r2SCAN+U gives TiV₂MoO₁₀ (No. 75) an E_f(V_O) at the surface of 2.46 eV.
r²SCAN predicts that a dilute Cu impurity in Mn₂Co₃IrSi₂ (No. 115) has a ΔH_sol(Cu) of 0.81 eV, a Cu solution enthalpy at saturation of 0.81 eV, a relaxation volume of the Cu solute of 4.8 Å³ and a heat of solution at saturation minus that from the element of 0.00 eV.
r²SCAN gives a Gd₂Si₂O₇(001) slab (No. 92) a surface energy σ of 1.07 J m-2.
r2SCAN+rVV10 predicts that SrSc2S4 (Cmcm) has a bulk modulus B0 of 77 GPa.